Computed values

| Crystal | Space group | System | Method | Remark | Result |
|---|---|---|---|---|---|
| (0001) surface of β-Si₃N₄ with NH₂ and NH coverages of 6.0 and 6.0 nm⁻² | - | Sn atom (in C6H18N3Sn; bonded to 3 N, and to N of the surface) of the adsorbed product of the step N-H* + Sn(NMe2)4 → N-Sn(NMe2)3* + HNMe2, adsorbate coverage of 0.67 per nm² | PBEsol ΔSCF on r2SCAN+rVV10 geometries | its lab check passed, but had no case like this; its calibration, in a metal, may not carry over; the product may have lower forms | tin 3d5/2 ionisation energy referred to the adsorbate-free surface's vacuum level after calibration against a single measured line 490.43 eV |
| Ca + Hg system (two neutral atoms in free space) | - | lowest state identified, atoms colliding head-on, vs. initial relative kinetic energy | scalar-relativistic CCSD(T) | not checked against measurements | minimum internuclear distance at a collision energy of 1 eV 2.570 Å; minimum internuclear distance at a collision energy of 3 eV 2.223 Å; minimum internuclear distance at a collision energy of 10 eV 1.815 Å; minimum internuclear distance at a collision energy of 30 eV 1.465 Å; minimum internuclear distance at a collision energy of 100 eV 1.135 Å |
| InGaZnO4 | P2/m | Ir on Ga's site, with its cations ordered, in its lowest form at each charge | HSE06 | the supercell may bias an open shell's anisotropy; not checked against measurements | (+2/+1) charge transition level above the VBM at -1.5% hydrostatic volume change 1.291 eV; (+2/+1) charge transition level above the VBM at +1.5% hydrostatic volume change 1.393 eV; CTL (+2/+1) referenced to the valence band edge, -2% in-plane biaxial strain on (001) 1.407 eV; CTL (+2/+1) referenced to the valence band edge, +2% in-plane biaxial strain on (001) 1.324 eV; Fermi level above EV at which the stable charge state changes between +2 and +1, at -1% strain under uniaxial stress along [100] 1.300 eV; Fermi level above EV at which the stable charge state changes between +2 and +1, at +1% strain under uniaxial stress along [100] 1.386 eV |
| Si-terminated bare CoSi₂(111) surface (outermost trilayer Si-Co-Si) | - | O atom (in CO; bonded to C) of reacted Mo(CO)6 (split into C5MoO5 (on Co and Si) and CO (on Co)), adsorbate coverage of 0.91 per nm² | r2SCAN ΔSCF on r2SCAN+rVV10 geometries | its lab check passed, but had no case like this; other products may be lower | BE(O 1s) relative to the Fermi edge with single-line experimental calibration 531.93 eV |
| fluorinated rutile TiO2(110), with 5.2 terminal F and 5.2 bridging F per nm² | - | band of the skeletal bend at Ti bonded to two F and four O (mixed with the symmetric Ti-F stretch of F bonded to two Ti; motion of the slab's own bonds; 3 modes per cell), in-plane cell area of 1.1 nm² | rev-vdW-DF2 | such values missed their lab check in r2SCAN+rVV10; one of several forms of this termination; less sure, as it couples to atoms that were held | intensity-weighted band centre (harmonic) 527 cm^-1 |
| c-silicon | - | interstitial Y, M_tot = 1 μ_B at q = +2, M_tot = 2 μ_B at q = +1 | r2SCAN | the spin is unsure; such energies were too low in their lab check | vertical emission energy for radiative capture of an electron by the defect in charge state +2 0.40 eV; vertical absorption energy for exciting an electron from the defect at charge +1 to the conduction band 0.51 eV; vertical optical emission energy, defect to valence band, charge +1 before capture 0.27 eV; vertical photoionization energy for hole emission from charge state +2 0.37 eV |
| fluorine incorporated in place of oxygen in an amorphous oxide of In, Ga and Zn in the atomic ratio 1:1:4 | - | mean over sites, EF = E_CBM, vs. ½F₂ and ½O₂ | r2SCAN | a learned potential made the glass; not checked against measurements; some of its traps are shallow in r2SCAN, and may ionise in a larger cell | E_f (q = -1) 0.84 eV |
| bare Pt(111) | - | one impact of a neutral 6.8 eV Xe atom, incident at 30° from the normal, on a line that passes 0.61 Å from Pt at the top and 0.42 Å from Pt 2.3 Å below the top, slab at 0 K | r2SCAN molecular dynamics | not checked against measurements; one trajectory, not a mean | KE of reflected Xe 2.08 eV; percentage of initial kinetic energy retained by the reflected xenon 30.6 %; off-normal exit angle of the reflected Xe projectile 28 degrees; deflection angle of the reflected Xe from its incoming direction 125 degrees |
| one Ir atom on suspended graphene with a C mono-vacancy under 2% tensile biaxial strain | - | - | r2SCAN+rVV10 | this method missed its lab check; the saddle is unconfirmed | energy at the penetration transition state, referenced to the free atom -7.32 eV; energy at the through-sheet saddle point with respect to bulk iridium 0.26 eV; ETS for penetration vs. adatom on the pristine sheet -5.97 eV |
| the first intermediate in the aqueous cleavage of the Si-N bond of Si(NH2)2-NH in the ring Si(NH2)2NH(SiH2NH)2 (a cluster model of silicon nitride) by OH⁻ | - | 3 further explicit waters, etchant at 1 mol/L, associative path; at this point: adduct | ωB97M-V/SMD//B3LYP-D4 | - | bond order (Wiberg) of the Si–N linkage to the departing fragment 0.56; partial charge on the central Si from IAO population analysis 1.68 e; IAO charge on the leaving N -1.19 e; Wiberg bond order of the new Si–O bond 0.49 |
| OH-covered bixbyite In₂O₃(111), bridging OH site density 3.4 per nm² | - | reaction OH* + EtSH → SEt* + H2O (surface group's replacement), A = 1.78 nm² per surface cell | RPBE//r2SCAN+rVV10 | not checked against measurements; a barrierless path may exist; a higher saddle may lie on the way; the saddle covers only a later part of the step | reaction barrier referenced to the starting point of the path 0.31 eV; saddle-point energy relative to the separated reactants -0.01 eV; reverse barrier from the adsorbed products 0.65 eV; Ea,overall incl. desorption (largest energy increase from any state to a later one) 0.37 eV |
| ZnF₂/Ir(111) adsorption system | - | - | rev-vdW-DF2 | this method missed its lab check | adsorbate binding energy (negative = attractive) -1.35 eV; formation energy referenced to solid Zn and gas-phase HF and H₂ -0.93 eV |
| gas-phase ion-pair formation e⁻ + Se(OEt)2 → Se(OEt)⁻ + OEt⁺ (rearranged) + e⁻ | - | - | B2GP-PLYP-D3(BJ)//ωB97X-D3(BJ) | not checked against measurements | thermochemical threshold at 0 K 6.90 eV |
| 4H-silicon carbide | - | interstitial Fe, 4H, q = -2, without phonon-carrier scattering, isotropic average | PBEsol (partly with r2SCAN force constants) + T-matrix and Boltzmann transport | the same calculation in r2SCAN missed its lab check on dopants that give free carriers; the defect's scattering is probably a little low; from a small supercell, whose images affect the defect strongly | phonon thermal conductivity at room temperature and a defect density of 1 × 10¹⁷ cm⁻³ 424 W/m-K; kL (300 K, defect conc. 1e18 cm⁻³) 414 W/m-K; lattice thermal conductivity κl (300 K, 1e19 defects/cm³) 344 W/m-K; lattice thermal conductivity κL (300 K, 1e20 defects/cm³) 185 W/m-K |
| WF₆ adsorption complex on hydroxylated m-HfO₂(1̄11) (2.3 terminal OH/nm², 2.3 bridging OH/nm², 2.3 H₂O/nm²) | - | molecularly adsorbed at 0.76 per nm² | r2SCAN+rVV10 | a bond of the surface opens | total Bader charge summed over the adsorbate atoms, net of nuclear charge -0.54 e; shift in the local vacuum level above the surface upon adsorption 0.59 eV |
| amorphous Ga2O3 | - | O atom (bonded to 3 Ga; 3.19 Å from the defect) at interstitial H (charge +1; as a hydroxyl; nearest metals Ga at 2.4 Å, Ga at 2.5 Å, Ga at 3.0 Å, Ga at 3.3 Å and Ga at 3.4 Å) | HSE06 on r2SCAN geometries | such values missed their lab check; a learned potential made the glass | C_Q (e²qQ/h) of ¹⁷O 5.67 MHz |